First-principles data

HfSnPtS6 (P312), two-dimensional structure, 4-layer-thick film by EV93 → electron affinity χ 4.46 eV
Ta3Nb2Se4 (Cm) by DFT-LDA (remark: doubtful: it includes the strain energy of another functional's geometry) → enthalpy of mixing ΔH_mix from the I4/m end members Nb5Se4 and Ta5Se4 12.76 meV/atom
LaPdGaAl (R3m), (11-20) surface plane, 4.2 Å thick by BLYP → DOS within ~0.2 eV of E_F 1.189 states/eV per atom
Rh4CuAl5 (P4/mmm), (101) surface plane, 11.6 Å thick by HISS → calculated energy band gap 0.00 eV